We ran PBE0-D3(BJ) on gaseous ZnCl2(thf) (thf: tetrahydrofuran) and found that its central-atom-to-ligand Zn-Cl distance is 2.118 angstrom, its central-atom-to-ligand Zn-O distance is 2.078 angstrom, its q(Zn) of the central atom, IAO is 1.38 e and its net Bader charge on the Zn center is 1.17 e.

When the gas-phase reaction HfCpCl3 + Si(NH2)4 → Hf(NH2)Cl3 + Si(NH2)3(cyclo[CHCHCHCHCH]) (second reactant: a molecular model of an amino group; surface modeled: silicon nitride) is calculated with ωB97X-D3(BJ) (remark: another of the model's groups binds in the highest saddle, which may lie too low), the ΔSTS (298 K, 1 bar, singlet, step 1 of 2, vs. separated reactants) is -213.9 J/(mol K) and the ΔZPE‡ relative to separated reactants (singlet path, step 1 of 2) is 8.8 kJ mol⁻¹.

We ran GGA-PBEsol on aluminum-doped tetragonal HfO2 (space group P42/nmc) with Al on 6.25% of its cation sites and compensating vacancies on 1.56% of its O sites (epitaxial constraint: polar phase (001), biaxial strain 0%, orientation of lowest energy for this phase, 1 SQS, Hf30Al2O63) (remark: not checked against measurements; the tetragonal cell is distorted, and is tetragonal only on average) and found that its shortest pseudocubic lattice parameter is 4.998 angstrom, its median of the three pseudocubic lattice parameters is 5.051 angstrom and its max(apc, bpc, cpc) is 5.219 angstrom.

When a substitutional Si impurity at the Hf site in monoclinic HfO2 (growth conditions chosen to minimise the dopant's formation energy, chemical potentials of 0 eV (Si) and -2.11 eV (Hf) referenced to the elements) is calculated with r2SCAN with HSE06 band edges (remark: not checked against measurements), the defect formation energy of the +4 charge state for EF at the valence band edge is 0.23 eV, the defect formation energy of the +3 charge state for EF at the valence band edge is 0.59 eV, the defect formation energy of the +2 charge state for EF at the valence band edge is 0.97 eV, the defect formation energy of the 0 charge state for EF at the valence band edge is 2.78 eV, the defect formation energy of the -1 charge state for EF at the valence band edge is 7.26 eV and the defect formation energy of the -2 charge state for EF at the valence band edge is 12.19 eV.

We ran B3LYP-D4/C-PCM on the second transition state in the aqueous cleavage of the Si-Si bond of SiF2-Si on an edge of a ten-atom cage cut from silicon and capped with H, as on a (100) face (a cluster model of silicon) by water (3 further explicit waters, in pure water, associative path; at this point: Si-Si breaks) and found that its Si–Si_LG distance (LG: leaving group) is 3.388 angstrom and its magnitude of the imaginary wavenumber is 77 cm-1.

We ran harmonic transition-state theory on optB88-vdW//rev-vdW-DF2 on the ligand detachment step [Al(CH3CH(CH2)CH3)(Me-amd)]_ad → [Al(CH3CH(CH2)CH3)]_ad + [Me-amd]_ad on the Al/Rh-terminated RhAl(110) slab (Me-amd: N,N'-dimethylacetamidinate) (remark: the same calculation in rev-vdW-DF2 missed its lab check on barriers; DFT didn't follow the whole path) and found that its log10 kf(200 °C) in s⁻¹ is 6.6, its log10 kf(300 °C) in s⁻¹ is 7.6, its log10 kf(400 °C) in s⁻¹ is 8.4 and its log10(k_rev/s⁻¹) at 300 °C, per site at unit coverages is 10.6.

We ran ωB97M-V//r2SCAN+rVV10 on NF3(ads) on a-InGaZnO4, OH site density 6.9 /nm² (not dissociated, surface concentration 0.86E14 cm-2) (remark: not checked against measurements; one small patch, and a learned potential made the glass; the surface is metastable, as it has a lower form; at best metastable, as a reacted form is lower in r2SCAN+rVV10) and found that its adsorption energy E_ads (negative = exothermic) is -0.35 eV.

When the reaction AlHF2* → AlHF* + F* on Al-terminated Al3Ta(110) is calculated with rev-vdW-DF2, the dTS(Al-F), breaking bond is 2.63 angstrom, the modulus of the imaginary harmonic frequency of the transition structure on a rigid slab is 110 cm-1, the net QTAIM charge on the adsorbate in the transition state is -1.19 e and the zero-point energy contribution to the forward activation barrier is -0.03 eV.

When Si-H bond cleavage in Si(OSiH3)3-H (cluster model of Si native oxide) by aqueous H2F3⁻ (3 added explicit waters, c(etchant) = 1 mol/L, along the associative path) is calculated with PBE0-D3(BJ)/SMD//B3LYP-D4 (remark: this method missed its lab check; B3LYP-D4 and ωB97M-V disagree, so the saddle may be misplaced), the Δ‡G at 25 °C (greatest increase from the reactants or any preceding local minimum) is 88.4 kJ mol⁻¹ and the log₁₀(k_TST/s⁻¹) per bond (25 °C, [etchant] = 1 M) is -2.7.

When O_i diffusion in CaF2-type NiSi2 (path: the lowest for long-range travel) is calculated with RPBE (remark: not checked against measurements), the diffusion energy barrier is 0.83 eV, the activation volume for migration (positive when the barrier increases with pressure) is -2.5 Å^3, the rate of change of the diffusion barrier with equibiaxial tensile strain in the (001) plane, lowest value over orientations is 1 meV/%, the rate of change of the diffusion barrier with equibiaxial tensile strain in the (001) plane, highest value over orientations is 18 meV/%, the min. dE_m/dε over orientations (uniaxial stress ∥ [100], tensile ε > 0) is 0 meV/% and the max. dE_m/dε over orientations (uniaxial stress ∥ [100], tensile ε > 0) is 10 meV/%.

When H2 on H-precovered Ru(0001) (7.9 H/nm²) (lateral cell area: 1.02 nm²) is calculated with optB88-vdW//rev-vdW-DF2 (remark: the same calculation in rev-vdW-DF2 missed its lab check on clean surfaces; it may split as it lands), the coverage-induced change in adsorption energy from the clean surface (positive if weaker) is -0.01 eV.

We ran RPA+rSE@PBEsol//r2SCAN+rVV10 on atomic O adsorbed on hydroxylated α-Al2O3(0001), with 15.3 bridging OH per nm² (adsorbate loading of 0.73 per nm²) (remark: not checked against measurements) and found that its adsorption energy E_ads (negative = exothermic) is -1.12 eV.

When the reaction GeH3C4H9(g) → GeH2C4H9* + H* (dissociative adsorption) at two bonded surface atoms (bare Si and bare Si) on otherwise H-covered Si(110) (1.25 nm² cell) is calculated with r2SCAN+rVV10, the zero-point energy correction to the activation energy from the adsorbed state is -0.10 eV, the ZPE correction to the transition state energy, referenced to the separated reactants is -0.11 eV and the zero-point correction to E_ads before reaction is 0.00 eV.

When F interstitial at the (111) CTB in Cu [Fm-3m, #225] is calculated with RPBE on r2SCAN geometries (remark: not checked against measurements), the segregation energy at the lowest-energy site in the fault (negative = bound) is -0.096 eV.

When the intrinsic stacking fault (ISF) on (111) in GaP [F-43m, #216] is calculated with r²SCAN, the fault energy per unit area is 47.0 mJ/m² and the unrelaxed fault energy is 48.8 mJ/m².

When *MoO(NH2)Cl4 + *H → *MoO(NH2)Cl3 + *HCl over Mo/N-terminated β-phase Mo2N(001) is calculated with r2SCAN+rVV10//rev-vdW-DF2 (remark: the same calculation in rev-vdW-DF2 missed its lab check; may include the slab's own magnetism; a much lower path may exist; only an estimate, as no saddle converged), the energy barrier measured from the isolated adsorbed reactants is 1.41 eV.

We ran rev-vdW-DF2//r2SCAN+rVV10 on the removal of one surface atom as Pd(g) on initially clean Pd(111) after adsorption of 11.4 H atoms per nm² (A = 0.79 nm² per surface cell) (remark: not checked against measurements; an upper bound; its electronic state is in doubt; r2SCAN+rVV10's magnetism here may be an artefact) and found that its lowest-energy removal cost among the sites examined, any ligands taken off the surface is 5.06 eV.

When a substitutional N impurity at the C site next to H in an interstitial position in 4H-SiC [P63mc, #186] (4H polytype, charge +1, spin 1/2, on the quasi-cubic site of C, about Cs symmetry, nucleus: Si with 4 C at 1.88 to 1.90 Å, 3.94 Å from the atom with the most spin, mean of 2 alike) is calculated with PBEsol on HSE06 geometries (remark: this charge is never the stable one; the isotropic part lacks core polarization), the A_iso(²⁹Si) is -27.9 MHz and the ²⁹Si anisotropic HFCC A_aniso (A∥ = A_iso + 2A_aniso) is -4.09 MHz.

When a C atom (bonded to 2 H and 2 C; C-C 1.52 Å; one of 3 alike) of intact adsorbed HexSH on Mo(110), with half a layer of O in threefold hollows (2×1) (coverage 0.89 per nm²) is calculated with RPBE ΔSCF on r2SCAN+rVV10 geometries (remark: its lab check passed, but had no case like this; at best metastable, as a reacted form is lower; the hole is probably overscreened in this small cell), the BE(C 1s) relative to the Fermi edge with single-line experimental calibration is 284.64 eV.

We ran r²SCAN on the bcc Mo(110) / CrB-type ZrAl(001) junction (bottom-to-top order, 14:5 surface-cell match, maximum strain 2.1%, 7° twist between close-packed rows of successive crystals) (remark: this method missed its lab check; an idealized interface; it has moments that may be an artifact; a lower structure may exist) and found that its Wa for ZrAl over Mo is 3.79 J/m².

When one Al atom on suspended single-layer 1H-WS2 with two adjacent S2 double vacancies, each an empty column (transition state for permeation through the layer) is calculated with r2SCAN+rVV10, the d⊥ from the sheet mid-plane is 3.39 angstrom, the net atomic charge of Al from Bader analysis is 0.96 e, the atomic moment of aluminum by Hirshfeld analysis is 0.02 Bohr magnetons, the M_tot is 1 Bohr magnetons, the shortest aluminum–sulfur distance is 2.47 angstrom and the sheet deformation energy is 1.04 eV.

When Mg in place of one Ir atom 2.2 Å below the stepped Ir(211) surface is calculated with rev-vdW-DF2, the z(Mg) − z(top atoms of clean surface) is -2.27 angstrom, the off-center displacement of Mg is 0.03 angstrom, the nearest Mg–Ir separation is 2.62 angstrom, the partial charge on Mg from Bader analysis is 1.55 e and the max. host atom displacement is 0.05 angstrom.

When a substitutional Sn impurity at the Si site in B20 RuSi (growth conditions chosen to minimise the dopant's formation energy, chemical potentials of -0.25 eV (Sn) and -1.32 eV (Si) referenced to the elements) is calculated with r2SCAN with HSE06 band edges (remark: an unsure finite-size correction; not checked against measurements), the defect formation energy of the 0 charge state for EF at the valence band edge is 1.07 eV and the midgap formation energy is 1.07 eV.

We ran ωB97X-D3(BJ) on the gas-phase abstraction TS connecting the reactants ZrCl4 + CH3 to the products ZrCl3 + CH3Cl (S = 1/2 pathway) and found that its Zr-Cl distance (breaking bond) is 2.36 angstrom, its breaking-bond Zr-Cl MBO is 0.93, its interatomic distance R(C-Cl) of the incipient bond is 2.08 angstrom and its MBO(C···Cl) for the bond being formed is 0.51.